Bi2SbZr4 [I-42d, #122] was studied in r²SCAN, where its enthalpy of formation equals -0.54 eV atom⁻¹.

Au8Ga3 [Cmmm, #65] was studied in r²SCAN, where its enthalpy of formation equals -0.06 eV atom⁻¹.